Calculated properties

| crystal | symmetry | case | theory | remark | highest zone-center phonon frequency [cm⁻¹] |
|---|---|---|---|---|---|
| Mg3N2 | P63/mmc | -2.25% biaxial strain in the (0001) plane, other dimensions held | hybrid DFT (HSE06) | without LO-TO splitting | 708 |
| InGaBAs₃ | Imm2, #44 | - | DFT (r2SCAN) | without LO-TO splitting | 572 |
| Ti₂RuSi₂ | Immm, #71 | -0.8% isotropic strain within the (001) plane | hybrid DFT (HSE06) | without LO-TO splitting | 539 |
| MgP₂ | I4₁22, #98 | - | DFT (PBEsol) | without LO-TO splitting | 425 |
| HfAg₂ | P4/nmm, #129 | pressure: 7.5 GPa | hybrid DFT (HSE06) | without LO-TO splitting | 182 |
| La₅NaS₈ | I-4, #82 | - | PET-OMat-S+D3(BJ) (machine-learned potential) | without LO-TO splitting | 287 |
| SBr | Aea2, #41 | pressure: 2 GPa | rVV10 | doubtful: it relaxed to a cell whose proportions differ from the given one's by over 8%; without LO-TO splitting | 528 |
| TiZr4 | R-3m | - | MACE-MPA-0 (machine-learned potential) | without LO-TO splitting | 123 |
| Pd4CuGaAs | P4/mmm | - | SevenNet-0 (machine-learned potential) | without LO-TO splitting | 185 |
| KGeP | P6₃mc, #186 | - | PET-OMAD-S (machine-learned potential) | without LO-TO splitting | 349 |
| SrZrPbO₅ | P-1, #2 | lattice fixed to that of CaZrPbO₅ | DFT (PBEsol) | without LO-TO splitting | 738 |
| Cd₃PbS₃Te | P3m1, #156 | - | DFT (r2SCAN) | without LO-TO splitting | 288 |
| Rb₂AuBr | Cmcm, #63 | - | CAM-B3LYP | without LO-TO splitting | 100 |
| Zr₄Cu | I4/mmm, #139 | - | MACE-MPA-0 (machine-learned potential) | without LO-TO splitting | 160 |
| InPbO3 | P-31m | - | MACE-MPA-0 (machine-learned potential) | without LO-TO splitting | 488 |
| YLu₃Sb₂Se₂ | Cm, #8 | lattice fixed to that of YLu₃Sb₂Te₂ | DFT (r2SCAN) | without LO-TO splitting | 151 |
| Rb₃Sc₂AlSb₃H₃ | R3, #146 | - | DFT (PBEsol) | without LO-TO splitting | 1558 |
| Sb₂GaN₂As | P3m1, #156 | - | hybrid DFT (HSE06) | without LO-TO splitting | 546 |
| Ti₂AlAg | P4/mmm, #123 | - | HSE12 | doubtful: a missing or small moment may come from starting with too little spin, or none; without LO-TO splitting | 306 |
| ordered Sn₀.₃Ge₀.₆Si₀.₁ | R3m, #160 | - | DFT (PBEsol) | without LO-TO splitting | 365 |
| calcium metatantalate | C2/m, #12 | - | DFT (r2SCAN) | without LO-TO splitting | 863 |
| CsCu₂BiCl₆ | R-3, #148 | pressure: 1 GPa | DFT (r2SCAN) | without LO-TO splitting | 279 |
| ordered InP₀.₇₅Sb₀.₂₅ | Amm2, #38 | +1.5% isotropic strain within the (100) plane | GFN1-xTB (tight binding) | without LO-TO splitting | 314 |
| LaAgGa2 | R-3m | - | AM05 | without LO-TO splitting | 188 |